Calculated properties

PBE0 predicts that galena (lead monosulfide) (Fm-3m, #225) has a calculated E_gap of 1.65 eV. As measured, PbS (Fm-3m) has a band gap of 0.4 eV (bulk).
HSE06@PBE predicts that a monoclinic hafnium(IV) oxide(010) slab (P21/c, #14) (5.2 Å thick) has a calculated E_gap of 3.43 eV. Experiment gives bulk HfO2 (monoclinic, P21/c) a band gap of 5.8 eV.
HSE03 predicts that Cu3AgCl4 (P-43m, #215) has a calculated E_gap of 1.93 eV.
HSE06 gives the (11-20) surface of K2CdZnBi2 (P-6m2) (7.2 Å film) a calculated E_gap of 0.77 eV.